First-principles data

r2SCAN+U gives BaMn2O9P2 (C2) a bulk over shear modulus of 2.13, a longitudinal sound speed of 5.15 km/s, a transverse sound speed of 2.77 km/s, a mean sound speed of 3.09 km/s, a Debye temperature of 388 K and a minimum lattice thermal conductivity of 1.1 W/(m K).
r²SCAN predicts that Cr3SnS8 (R-3m) (remark: metallic, and in good metals electrons carry most of the heat) has a bulk over shear modulus of 1.93, a longitudinal sound speed of 4.47 km/s, a transverse sound speed of 2.48 km/s, a mean sound speed of 2.76 km/s, a Debye temperature of 303 K and a minimum lattice thermal conductivity of 0.71 W/(m K).
r²SCAN predicts that CoCr4V5 (P4/mmm) (remark: metallic, and in good metals electrons carry most of the heat) has a bulk over shear modulus of 2.20, a longitudinal sound speed of 5.93 km/s, a transverse sound speed of 3.16 km/s, a mean sound speed of 3.53 km/s, a Debye temperature of 453 K and a minimum lattice thermal conductivity of 1.3 W/(m K).
r²SCAN gives Sn2MnTa6 (P-62m) (remark: metallic, and in good metals electrons carry most of the heat) a bulk over shear modulus of 2.58, a longitudinal sound speed of 4.43 km/s, a transverse sound speed of 2.24 km/s, a mean sound speed of 2.51 km/s, a Debye temperature of 285 K and a minimum lattice thermal conductivity of 0.72 W/(m K).
r²SCAN predicts that Ga2CrSb2 (Ibam) (remark: metallic, and in good metals electrons carry most of the heat) has a bulk over shear modulus of 1.34, a longitudinal sound speed of 4.69 km/s, a transverse sound speed of 2.87 km/s, a mean sound speed of 3.17 km/s, a Debye temperature of 343 K and a minimum lattice thermal conductivity of 0.77 W/(m K).
r²SCAN predicts that Ba2MgPd3Sn4 (P-4m2) (remark: metallic, and in good metals electrons carry most of the heat) has a bulk over shear modulus of 2.63, a longitudinal sound speed of 3.71 km/s, a transverse sound speed of 1.86 km/s, a mean sound speed of 2.09 km/s, a Debye temperature of 212 K and a minimum lattice thermal conductivity of 0.48 W/(m K).
r2SCAN+U predicts that hetaerolite (zinc manganese oxide) has a bulk over shear modulus of 2.46, a longitudinal sound speed of 6.80 km/s, a transverse sound speed of 3.49 km/s, a mean sound speed of 3.91 km/s, a Debye temperature of 526 K and a minimum lattice thermal conductivity of 1.6 W/(m K).
r²SCAN predicts that GaMoVC (P63mc) (remark: metallic, and in good metals electrons carry most of the heat) has a bulk over shear modulus of 1.61, a longitudinal sound speed of 6.91 km/s, a transverse sound speed of 4.02 km/s, a mean sound speed of 4.46 km/s, a Debye temperature of 573 K and a minimum lattice thermal conductivity of 1.5 W/(m K).
r2SCAN+U gives KMnF4·H2O (C2/c) a bulk over shear modulus of 2.28, a longitudinal sound speed of 3.85 km/s, a transverse sound speed of 2.03 km/s, a mean sound speed of 2.27 km/s, a Debye temperature of 296 K and a minimum lattice thermal conductivity of 0.85 W/(m K).
r²SCAN gives Ga4Cu4Zr3 (Immm) (remark: metallic, and in good metals electrons carry most of the heat) a bulk over shear modulus of 1.79, a longitudinal sound speed of 5.53 km/s, a transverse sound speed of 3.13 km/s, a mean sound speed of 3.48 km/s, a Debye temperature of 413 K and a minimum lattice thermal conductivity of 1.0 W/(m K).
r²SCAN predicts that Cu2CaSiS4 (I-42m) has a bulk over shear modulus of 3.89, a longitudinal sound speed of 5.11 km/s, a transverse sound speed of 2.24 km/s, a mean sound speed of 2.52 km/s, a Debye temperature of 279 K and a minimum lattice thermal conductivity of 0.73 W/(m K).
r²SCAN predicts that NbYGe (P4/nmm) (remark: metallic, and in good metals electrons carry most of the heat) has a bulk over shear modulus of 1.90, a longitudinal sound speed of 5.23 km/s, a transverse sound speed of 2.91 km/s, a mean sound speed of 3.24 km/s, a Debye temperature of 348 K and a minimum lattice thermal conductivity of 0.80 W/(m K).